First-principles data

## tetragonal FeCrTeO6 (space group P4_2nm)
r²SCAN+U results
average linear thermal expansivity at T = 300 K from a full QHA calculation with r2SCAN+U: 4.8 ×10⁻⁶ K⁻¹
r²SCAN+U fraction of the positive part of CTE(300 K) compensated by modes with γi < 0: 0.00 %